* CaSc3Au4 in R-3m, No. 166: r2SCAN mean Ca Bader volume 12.8 Å³, mean Sc Bader volume 11.3 Å³, mean Au Bader volume 28.9 Å³
* Ti2RhN in R-3m, No. 166: r2SCAN stiffness coefficient c11 406 GPa, stiffness coefficient c12 118 GPa, stiffness coefficient c13 142 GPa, stiffness coefficient c33 422 GPa, stiffness coefficient c44 50.6 GPa, stiffness coefficient c14 43.0 GPa
* C9H10Br2N2O3 in P-1, No. 2: r2SCAN+rVV10 H–N nearest-neighbor distance 1.01 Å, H–O nearest-neighbor distance 1.01 Å, C–H nearest-neighbor distance 1.08 Å, C–O nearest-neighbor distance 1.22 Å, C–N nearest-neighbor distance 1.34 Å, d_NN(C–C) 1.38 Å
* Sc6Zn5 in Immm, No. 71: r2SCAN intraband plasma frequency 2.90 eV, root-mean-square Fermi velocity 2.70 ×10⁵ m/s, ρ_0λ product 16.9 ×10⁻¹⁶ Ω m², smallest intraband plasma frequency 2.81 eV, largest principal plasma frequency 2.98 eV, ρλ product along the best axis 16.1 ×10⁻¹⁶ Ω m²
* Pd9Al2Bi in P4/mmm, No. 123: r2SCAN electronic density of states N(E_F) with SO coupling 0.60 per eV per atom
* BaPtAg2 in R3m, No. 160: r2SCAN density of states at the Fermi energy 0.40 per eV per atom
* C8H26Br6O4S4Te in P-1, No. 2: r2SCAN+rVV10 mean atoms-in-molecules (AIM) charge on C -0.21 e, mean atoms-in-molecules (AIM) charge on H 0.14 e, mean atoms-in-molecules (AIM) charge on O -1.30 e, mean atoms-in-molecules (AIM) charge on Te 1.45 e, mean atoms-in-molecules (AIM) charge on S 1.18 e, mean atoms-in-molecules (AIM) charge on Br -0.51 e
* CrNb4C2S4 in P2/m, No. 10: r2SCAN Cr 3d partial density of states at the Fermi level per eV per Cr atom 0.90, Nb 4d partial density of states at the Fermi level per eV per Nb atom 0.54, C 2p partial density of states at the Fermi level per eV per C atom 0.075, S 3p partial density of states at the Fermi level per eV per S atom 0.16